DFT results

vdW-DF2 predicts that tetragonal Rh₃YZr₂ (No. 123) has a density of states within about 0.4 eV of the Fermi level of 0.902 states/eV per atom.

DFT-PBEsol predicts that AlRh2Ni (P4/mmm) has a density of states within about 0.4 eV of the Fermi level of 1.006 states/eV per atom and a highest zone-centre vibration of the computed cell of 365.8 cm⁻¹.

LDA (VWN) gives orthorhombic IrRh₂Ta₃Zr₆ (No. 65) a density of states within about 0.4 eV of the Fermi level of 0.914 states/eV per atom.

HISS predicts that monoclinic NPY₁₀ (No. 10) has a density of states within about 0.4 eV of the Fermi level of 0.986 states/eV per atom.

DFT-PBEsol predicts that trigonal Mn₂NiPt₉ (No. 164) (+0.8% isotropic strain within the (0001) plane) has a density of states within about 0.4 eV of the Fermi level of 1.103 states/eV per atom, a spin polarisation near the Fermi level of 1.01 %, a largest spin moment on one atom of 3.744 μB, an energy relative to the unstrained cell of 2.584 meV/atom and a mean in-plane stress, positive in tension of 3.509 GPa.

DFT-r2SCAN predicts that tetragonal IrNb₃Ni₂ (No. 123) has a density of states within about 0.4 eV of the Fermi level of 0.901 states/eV per atom.

r2SCAN+rVV10 gives trigonal S₆Se₂Sn₃W (No. 156) a density of states within about 0.4 eV of the Fermi level of 0.173 states/eV per atom.

HISS predicts that rhombohedral NbO₁₂Y₆ (No. 148) has a density of states within about 0.4 eV of the Fermi level of 0.415 states/eV per atom.

DFT-HSE06 predicts that In2Ga5N6Sb (R3m) has a density of states within about 0.4 eV of the Fermi level of 0.066 states/eV per atom.

DFT-PBEsol gives Sr3CeHg4 (Im-3m) (remark: doubtful) a density of states within about 0.4 eV of the Fermi level of 1.564 states/eV per atom.

DFT-PBEsol gives La6Sb3Se2S (C2/m) (-1.5% uniaxial strain along [010]) a density of states within about 0.4 eV of the Fermi level of 0.450 states/eV per atom, an energy relative to the unstrained cell of 3.661 meV/atom and a uniaxial stress, positive in tension of -2.686 GPa.

WC gives MnCoPtNi (P-1) a density of states within about 0.4 eV of the Fermi level of 1.276 states/eV per atom, a spin polarisation near the Fermi level of -18.34 % and a largest spin moment on one atom of 3.390 μB.

DFT-r2SCAN gives triclinic AgC₂F₆O₆S₂ (No. 2) a density of states within about 0.4 eV of the Fermi level of 0.134 states/eV per atom.

DFT-r2SCAN gives orthorhombic NiPtTiZn (No. 22) (remark: doubtful: the average over energy may be far from the value at the Fermi level itself, and can even change the other way) a density of states within about 0.4 eV of the Fermi level of 0.591 states/eV per atom.

DFT-HSE06 gives Zr3Ta2Al (Cmmm) a density of states within about 0.4 eV of the Fermi level of 0.770 states/eV per atom and a highest zone-centre vibration of the computed cell of 310.0 cm⁻¹.

rVV10 predicts that tetragonal Co₂Ga₃Mn (No. 123) has a density of states within about 0.4 eV of the Fermi level of 0.516 states/eV per atom, a spin polarisation near the Fermi level of -9.41 % and a largest spin moment on one atom of 2.244 μB.